First-principles data

| Compound | Space group | System | Theory | Remark | Result |
|---|---|---|---|---|---|
| hydroxylated cubic bixbyite Y2O3(111) (3.1 bridging OH/nm²) | - | Cl atom (in Cl3Hf; bonded to Hf; accepting an H bond from O) of reacted HfCl4 (split into Cl3Hf (on O and Y) and Cl (on Y)), adsorption density 0.52 nm⁻² | HSE06 ΔSCF on r²SCAN+rVV10 geometries | its lab check passed, but had no case like this; other products may be lower | Cl 2p3/2 core-level binding energy (CLBE, from the surface's pre-adsorption vacuum level, aligned to one measured peak) 202.20 eV |
| the reaction cyclo[CH(SiI)CHCHCHCH]* → (Cp)* + SiI* on Mo/Si-terminated tetragonal MoSi2(110) | - | - | harmonic transition-state theory on rev-vdW-DF2 | this method missed its lab check on barriers; the saddle has no imaginary mode on a rigid slab; the barrier may be too low, as DFT didn't follow the whole path; a much lower path may exist | log10 kf(200 °C) in s⁻¹ 0.8; log10 kf(300 °C) in s⁻¹ 3.2; log10 kf(400 °C) in s⁻¹ 4.8; log10 of the reverse rate coefficient in s⁻¹ per surface site at 300 °C, for unit coverages of the reacting species 5.4 |
| SiH(NMe2)3 adsorbed on fluorinated β-Ga2O3(010), with 2.9 terminal F and 8.7 bridging F per nm² | - | molecularly adsorbed at 0.73 per nm² | RPBE-D3//r²SCAN+rVV10 | not checked against measurements; the surface is metastable, as it has a lower form | adsorption energy, negative when adsorption is favourable -2.20 eV |
| SiClI(ads) → SiI(ads) + Cl(ads) on NiSi(010) (Ni/Si termination, b < a < c) | - | - | rev-vdW-DF2 | - | breaking Cl-Si bond distance at the TS 2.71 Å; magnitude of the imaginary frequency at the transition state in the rigid-slab approximation 163 cm⁻¹; net Bader charge of the adsorbate at the transition state -0.42 e; ZPVE correction to the forward barrier height -0.02 eV |
| gaseous pyridine | - | C atom (bonded to H and 2 C; the higher in binding energy of 2 such), isolated, in vacuum | CCSD(T) with a fixed core hole on r²SCAN+rVV10 geometries | - | C 1s chemical shift referenced to the carbon atom bonded to 4 H in the free CH4 molecule 0.22 eV |
| amorphous In-Zn oxide (In:Zn = 1:5) | - | O atom (of a hydroxyl; neighbours Zn at 2.04 Å (which has 4 O), Zn at 2.06 Å (4 O), Zn at 2.09 Å (4 O); H at 0.977 Å; 0.98 Å from the defect) at interstitial H (charge -1; as a hydroxyl; nearest metals Zn at 2.4 Å, Zn at 2.4 Å, Zn at 2.5 Å, Zn at 2.6 Å and Zn at 2.6 Å) | DFT (r2SCAN) | such values missed their lab check; a learned potential made the glass; it may ionize in a larger cell; metals trap two of the electrons, and in HSE06 such forms are almost never as stable as charge +1; includes a lasting rearrangement of the glass | C_Q(¹⁷O) -6.00 MHz; ηQ 0.43 |
| CH2CCHC(CH2)O adsorbed on the Al/Ru-terminated RuAl(110) surface | - | - | optB88-vdW//rev-vdW-DF2 | the same calculation in rev-vdW-DF2 missed its lab check | ΔE_form with CH4, H2O and H2 gases as the energy reference 4.51 eV |
| Ga-Zn-O in the amorphous phase (Ga:Zn at. ratio 2:1) | - | Ga atom (bonded to 4 O; 2.81 Å from the defect) at an O vacancy (charge +2; the missing O was bonded to 2 Ga and 1 Zn; nearest metals Zn at 2.4 Å, Ga at 2.5 Å, Ga at 2.8 Å, Ga at 2.9 Å and Zn at 3.3 Å) | DFT (r2SCAN) | such values missed their lab check; a learned potential made the glass | C_Q (e²qQ/h) of ⁷¹Ga 17.8 MHz; ηQ 0.60 |
| CuCl2 (001) | - | reaction Cu(acnac)* + Cl* → Cu vacancy + CuCl(acnac)(g) (acnac = 4-iminopent-2-en-2-olate) at a top Cu atom (originally bonded to 4 Cl), surface area of 1.67 nm² per cell | HSE06-D3(BJ)//r²SCAN+rVV10 | not checked against measurements; a lower magnetic state may exist; its electronic state is in doubt | energy cost of releasing the etch product from the surface into the gas phase 2.10 eV |
| the reaction Pt(acac)2(g) + Si2H6(g) → Pt(s) + 2 SiH3OC(CH3)(CHC(CH3)(O))(g) | - | acac: acetylacetonate | ωB97M-V with measured sublimation enthalpies | this method missed its lab check | heat of reaction at 298 K (ΔH) -2.80 eV |
| isolated slab with 6 metal-atom layers built from bulk ferroelectric Pca21 Hf0.5Zr0.5O2 in the (010) orientation | - | spontaneous polarization along c, Hf and Zr on alternating atomic planes, substitutional NH on O sites at 2 per 27 Å² of each surface | r²SCAN+rVV10 | not checked against measurements; sensitive to the arrangement of H | absolute value of the vacuum-level discontinuity across the film 0.02 eV |
| (0001)-oriented β-Si3N4 capped with F and NH at respective areal densities of 6.0 and 6.0 per nm² | - | etch step (*N)2SiF2 + H2O(g) → (*N)SiF2(OH) + *NH (H2O breaking the Si-N back bond; once the site has reacted with 1 HF; the site also has a dative bond to *NH2), simulation cell of 1.50 nm² | transition-state theory on HSE06-D3(BJ)//r²SCAN+rVV10 | r2SCAN+rVV10 missed its lab check on barriers; a higher saddle may lie on the way; a lower path may exist | base-10 logarithm of the reaction rate in s⁻¹ per unoccupied site, starting from the gaseous reactant at 1 Torr and 25 °C -12.9; base-10 logarithm of the reaction rate in s⁻¹ per unoccupied site, starting from the gaseous reactant at 1 Torr and 250 °C -6.8; base-10 logarithm of the reaction rate in s⁻¹ per unoccupied site, starting from the gaseous reactant at 1 Torr and 600 °C -3.6; decadic logarithm of the barrier-crossing rate constant in s⁻¹ from the adsorbed state at 25 °C -8.6; decadic logarithm of the barrier-crossing rate constant in s⁻¹ from the adsorbed state at 250 °C -0.4; decadic logarithm of the barrier-crossing rate constant in s⁻¹ from the adsorbed state at 600 °C 3.9 |
| antipolar orthorhombic (Pbca) HfO2 with S on 6.25% of the anion sites | - | Hf32O60S4 periodic cell, no epitaxial constraint, relaxed lattice | r²SCAN+rVV10 | - | Hf effective coordination number 6.6; mean Hf bond length 2.147 Å; O effective coordination number 3.4; mean O bond length 2.139 Å; S effective coordination number 3.9; mean S bond length 2.528 Å |
| cubic Sc2O3 | Ia-3 | interstitial Pd | hybrid DFT (HSE06) | a lower state may be missing; less sure for a partly filled d or f shell; a charge may not be stable; the host's gap may be too narrow; this method missed its lab check | (3+/4+) CTL above the VBM 1.07 eV; (3+/4+) CTL below the CBM 4.64 eV; (2+/3+) CTL above the VBM 1.30 eV; (2+/3+) CTL below the CBM 4.42 eV |
| c-boron nitride | - | (Be_B + C_N) complex, charge -1, spin 1/2, about C3v symmetry, nucleus: N with 3 B at 1.53 Å and 1 Be at 1.63 Å, 2.76 Å from the atom with the most spin, mean of 3 alike | DD-PBE0 on HSE06 geometries | - | ¹⁴N isotropic hyperfine coupling constant 3.73 MHz; dipolar hyperfine coupling T of ¹⁴N (A∥ = A_iso + 2T) 1.55 MHz; ¹⁴N nuclear quadrupole coupling constant -1.99 MHz; atomic spin population (Voronoi partitioning) 0.022 electrons |
| single Sb-for-Si substitution 2.1 Å under the terminating Sc plane of ScSi(010) | - | axes labelled so that c < a < b | RPBE on rescaled rev-vdW-DF2 geometries | the same calculation in rev-vdW-DF2 missed its lab check on pure metals; reference state: run without spin, though it may be magnetic | energy of segregation from the corresponding site 5.4 Å deep to this site (negative if favorable) -0.06 eV |
| amorphous In-Ga oxide (In:Ga = 2:1) | - | Ga atom (bonded to 4 O at 1.83 to 1.93 Å), defect-free, quenched sample 6 | DFT (r2SCAN) | such values missed their lab check; a learned potential made the glass | C_Q (e²qQ/h) of ⁷¹Ga 27.4 MHz; ηQ 0.32 |
| hexagonal lanthanum(III) oxide | - | Zr_La, charge -1, atom: O with 5 La at 2.48 to 2.81 Å, 3.4 Å from the defect | PBEsol ΔSCF on r²SCAN geometries | such values missed their lab check | O 1s BE shift referenced to the same crystallographic site in the pristine host -0.28 eV; O 1s core-level shift with respect to the site-averaged pristine bulk value -0.54 eV |
| diamond (carbon) | - | F_C, charge -2, C1 symmetry, atom: the defect's F, with 1 C as neighbours | DFT (r2SCAN) | - | largest wavenumber from the one-atom partial Hessian (rest of the lattice frozen) 896 cm⁻¹; Einstein wavenumber along the intermediate principal axis (all other atoms fixed) 401 cm⁻¹; Einstein-oscillator wavenumber ν̃_E for one atom vibrating along its axis of smallest force constant in an otherwise rigid lattice 343 cm⁻¹ |
| an extra Cl atom in amorphous Ti42C17N41 | - | in one cell, at the most stable site, with nearby atoms Ti 2.38, Ti 2.42, N 2.64, Ti 2.98 Å away | DFT (r2SCAN) | a learned potential made the glass | Cl net atomic charge (Bader partitioning) -0.70 e; approximate partial volume of Cl 11.0 Å^3; Δr_max over all host atoms (found for N) 1.15 Å |
| O-doped Ge (Fd-3m, 3.4×10²⁰ cm⁻³, 0.781 at.% substitutional O) | - | periodic array of neutral dopants, at the undoped r2SCAN lattice, site symmetry mm2, no spin-orbit coupling, conduction band edge taken at L | TASK on r²SCAN geometries | not checked against measurements; another form is close in energy, and other methods may prefer it; its carriers are neither clearly free nor bound; the valence band edge is ill-defined | energy shift upon doping of the lowest component of the split valence band maximum -0.170 eV; share of the valence-band-edge spectral weight in the lowest split level 19 %; energy shift upon doping of the second-lowest component of the split valence band maximum -0.078 eV; spectral weight in the next-to-lowest level arising from valence band edge splitting 31 %; doping-induced shift of the third-lowest split valence band edge level -0.009 eV; spectral weight of the third-lowest level of the split top of the valence band 31 % |
| NiCp(NO) adsorbed on Ni-terminated δ-Ni2Si(100) (axes b < a < c) precovered with 4.8 I per nm² | - | 1.05 nm² cell | rev-vdW-DF2 | - | shortest Ni-Ni bond length at the adsorbate/surface interface 2.36 Å; minimum bond length from adsorbed-species nickel to surface silicon 2.46 Å; minimum bond length from adsorbed-species carbon to surface nickel 2.10 Å; minimum bond length from adsorbed-species nitrogen to surface nickel 1.78 Å; longest intra-adsorbate Ni-C bond length 2.23 Å; longest carbon-carbon bond length in the adsorbate 1.45 Å |
| polar o-HfO2 co-doped with cation-site Al (3.12%) and anion-site H (1.56%) | - | unstressed, one Hf31AlO63H SQS, +P to −P along the lowest unconstrained path located, 32 f.u. switched | r²SCAN+rVV10 | - | transition-state cell volume normalised by the number of cation sites 33.01 Å^3; calculated band-gap energy (at the transition state) 5.04 eV |
| gaseous RuCl(CO)3 | - | name: tricarbonylchlororuthenium | binary-encounter-Bethe (BEB) theory on G0W0 levels//ωB97X-D3(BJ) | not checked against measurements | total electron-impact ionization cross section Q_ion(10 eV) 0.154 Å²; total electron-impact ionization cross section Q_ion(12 eV) 1.13 Å²; total electron-impact ionization cross section Q_ion(15 eV) 3.04 Å²; total electron-impact ionization cross section Q_ion(20 eV) 6.40 Å²; total electron-impact ionization cross section Q_ion(30 eV) 12.0 Å²; total electron-impact ionization cross section Q_ion(50 eV) 16.7 Å² |